Computed values

Within RPBE//rev-vdW-DF2, the reaction N2O* → NO* + N* on Rh(111) precovered with 1.9 acac per nm² (1.57 nm² cell, acac: acetylacetonate) (remark: the clean surface's cell may differ in width) is found to have an energy of the transition state less that on the clean surface, both relative to the gas of 0.16 eV.
the reaction Ru(Me-amd)2(CO)2* + O* → Ru(CH3NC(CH3)NCH2)(Me-amd)(CO)2* + OH* on Ru(0001) precovered with 5.0 O per nm² (1.59 nm² cell, Me-amd: N,N'-dimethylacetamidinate) was studied in optB88-vdW//rev-vdW-DF2 (remark: the same calculation in rev-vdW-DF2 missed its lab check on clean surfaces' barriers; the clean surface was searched harder than the layer; the clean surface's cell may differ in width), where its energy of the transition state less that on the clean surface, both relative to the gas equals 1.50 eV.
Mo(CO)6* → Mo(CO)5* + CO* on Mo(321) precovered with 10.8 H atoms/nm² (supercell area of 1.67 nm²) was studied in r²SCAN+rVV10//rev-vdW-DF2 (remark: the same calculation in rev-vdW-DF2 missed its lab check on clean surfaces' barriers; the saddle has no imaginary mode on a rigid slab; the clean surface was searched harder than the layer), where its energy of the transition state less that on the clean surface, both relative to the gas equals 1.86 eV.
the reaction IrCp(CO)2* → Ir(cyclo[CCHCHCHCH])(CO)2* + H* on Ir(111) precovered with 7.4 O per nm² (supercell area of 1.61 nm²) was studied in RPBE//rev-vdW-DF2 (remark: the barrier may be far too high, as the path may not begin at the reactant's lowest pose; it binds differently on the clean surface), where its energy of the transition state less that on the clean surface, both relative to the gas equals 2.48 eV.